First-principles data

Within PET-MAD-S 1.6 (machine-learned potential), ordered Mg0.5Zn0.5Se (P-4m2, No. 115) is found to have a lowest optical phonon at the zone centre (negative if imaginary) of 78.67 cm⁻¹.

the barium lutetium niobium oxide Ba2LuNbO6 (Fm-3m, No. 225) was studied in GGA-PBE (remark: doubtful), where its lowest optical phonon at the zone centre (negative if imaginary) equals 35.64 cm⁻¹.

the Ta-W compound TaW (Cmmm, No. 65) was studied in PET-OMAD-S (machine-learned potential), where its lowest optical phonon at the zone centre (negative if imaginary) equals 125.4 cm⁻¹.

ordered Nb0.5Ta0.5Mo (Fm-3m, No. 225) was studied in PET-MAD-S 1.6 (machine-learned potential), where its lowest optical phonon at the zone centre (negative if imaginary) equals 161.9 cm⁻¹.

Within Tersoff (force field), 2H-GaAs (-1.2% (0001) biaxial strain) is found to have a lowest optical phonon at the zone centre (negative if imaginary) of 92.11 cm⁻¹.

Sr2RuNbO6 (I4/m) was studied in MACE-MPA-0 (machine-learned potential), where its lowest optical phonon at the zone centre (negative if imaginary) equals -45.01 cm⁻¹.

Within GGA-PBEsol, Al4PSb3 (Pmm2) (+2% biaxial strain in the (001) plane) is found to have a lowest optical phonon at the zone centre (negative if imaginary) of 59.88 cm⁻¹.

Within rigid-ion Morse (force field), CaZrO3 (I4/mcm) is found to have a lowest optical phonon at the zone centre (negative if imaginary) of -167.3 cm⁻¹.

GaAl3Sb2As2 (R3m) was studied in PET-OMAD-S (machine-learned potential), where its lowest optical phonon at the zone centre (negative if imaginary) equals 42.96 cm⁻¹.

the scandium lead boride ScPb3B3 (R3m, No. 160) was studied in PET-OMat-S (machine-learned potential), where its lowest optical phonon at the zone centre (negative if imaginary) equals 24.56 cm⁻¹.

the magnesium tin titanium oxide Mg2SnTiO6 (P4/mmm, No. 123) was studied in rigid-ion Morse (force field), where its lowest optical phonon at the zone centre (negative if imaginary) equals -178.6 cm⁻¹.

Within PET-OMat-S (machine-learned potential), a sheet of niobium tungsten sulfide NbWS4 (isotropic in-plane strain of -1.5%) is found to have a lowest optical phonon at the zone centre (negative if imaginary) of 130.7 cm⁻¹.

In4GaSb3N2 (Imm2, No. 44) was studied in PET-MAD-S 1.6 (machine-learned potential), where its lowest optical phonon at the zone centre (negative if imaginary) equals 38.30 cm⁻¹.

B1 GeC ((001) in-plane biaxial strain of +3%, no out-of-plane cell relaxation) was studied in PET-OMat-S (machine-learned potential), where its lowest optical phonon at the zone centre (negative if imaginary) equals -157.4 cm⁻¹.

the lithium bismuth sulfide LiBiS3 (R-3c, No. 167) was studied in GGA-PBEsol (remark: doubtful: it relaxed to a cell whose proportions differ from the given one's by over 8%), where its lowest optical phonon at the zone centre (negative if imaginary) equals -109.6 cm⁻¹.

the scandium aluminum oxide ScAlO3 (R3c, No. 161) was studied in r²SCAN+D3(BJ)-ATM, where its lowest optical phonon at the zone centre (negative if imaginary) equals 243.4 cm⁻¹.

SnSiC2 (P63mc) was studied in PET-OMAD-S+D3(BJ) (machine-learned potential), where its lowest optical phonon at the zone centre (negative if imaginary) equals 76.33 cm⁻¹.

Within LDA, a sheet of ordered GeS0.5Se0.5 (uniaxial strain εxx = +4%, x ∥ shortest lattice vector) is found to have a lowest optical phonon at the zone centre (negative if imaginary) of 27.03 cm⁻¹.

Within r²SCAN+rVV10, tolbachite (CuCl2) is found to have a lowest optical phonon at the zone centre (negative if imaginary) of 99.16 cm⁻¹.

the cadmium oxide CdO (P42/mnm, No. 136) was studied in GGA-PBEsol, where its lowest optical phonon at the zone centre (negative if imaginary) equals 24.49 cm⁻¹.

Within GGA-PBE, In2PAs (P-4m2) (+4.5% shear strain between [001] and [100]) is found to have a lowest optical phonon at the zone centre (negative if imaginary) of 56.34 cm⁻¹.

TiNbGe2Si2 (F222, No. 22) was studied in PET-MAD-S 1.6 (machine-learned potential), where its lowest optical phonon at the zone centre (negative if imaginary) equals 125.1 cm⁻¹.

Within MACE-MPA-0 (machine-learned potential), the tungsten molybdenum nitride WMo2N3 (P-3m1, No. 164) is found to have a lowest optical phonon at the zone centre (negative if imaginary) of 68.12 cm⁻¹.

Within GGA-PBEsol, w-BN (P63mc, No. 186) ((0001) in-plane biaxial strain of -2.25%, no out-of-plane cell relaxation) is found to have a lowest optical phonon at the zone centre (negative if imaginary) of 472.3 cm⁻¹.